Calculated properties

orthorhombic Ga₃IrSc₃Ge₂ (space group Ima2, orthorhombic) by r2SCAN meta-GGA => net magnetization 0.00 μ_B/atom
2.6-µm-thick 3C-AlN drift layer with a doping concentration of 1 × 10¹⁶ cm⁻³ by DFT (PBEsol) => ΔEf relative to the binaries 22.7 meV/atom